First-principles data

crystal	space group	theory	remark	K/G	compressional wave velocity [km/s]	transverse wave speed c_T [km/s]	mean acoustic wave velocity [km/s]	characteristic Debye temperature Θ [K]	minimum phonon thermal conductivity [W/(m K)]
C₁₀H₁₈CdN₄O₈	C2/m	r²SCAN+rVV10	-	2.85	4.24	2.07	2.33	336	1.1
Er4Ni13C4	Cmmm	r2SCAN meta-GGA	metallic, and in good metals electrons carry most of the heat	2.43	5.40	2.78	3.12	401	1.1
Cu₄ZrS₄	I4̄2m	r2SCAN meta-GGA	-	2.26	5.18	2.73	3.05	345	0.85
Ca2Ir2ZnGe3	Cm	r2SCAN meta-GGA	metallic, and in good metals electrons carry most of the heat	1.80	3.83	2.16	2.40	269	0.64
VIr₂Pd	Ama2	r2SCAN meta-GGA	metallic, and in good metals electrons carry most of the heat	2.16	5.46	2.92	3.27	404	1.1
Sc₂Ni₂Zn₃	C2/m	r2SCAN meta-GGA	metallic, and in good metals electrons carry most of the heat	2.38	5.22	2.71	3.03	365	0.97
LaGaSe2	Pm	r²SCAN+rVV10	-	1.63	4.38	2.54	2.82	289	0.62
HfPd4Au3	P4/mmm	r2SCAN meta-GGA	metallic, and in good metals electrons carry most of the heat	2.91	4.09	1.98	2.23	262	0.70
SrYGa	Cmcm	r2SCAN meta-GGA	metallic, and in good metals electrons carry most of the heat	1.30	3.81	2.35	2.59	238	0.45
Eu₃Al₂Ge₄	C2/m	r2SCAN meta-GGA	metallic, and in good metals electrons carry most of the heat	1.47	4.06	2.43	2.68	281	0.61
Sr₂Zn₇	R3̄m	r2SCAN meta-GGA	metallic, and in good metals electrons carry most of the heat	1.97	3.93	2.16	2.41	267	0.63
Sr₄Ru₆O₁₈Cl	I23	r2SCAN meta-GGA	-	2.12	5.25	2.83	3.16	393	1.1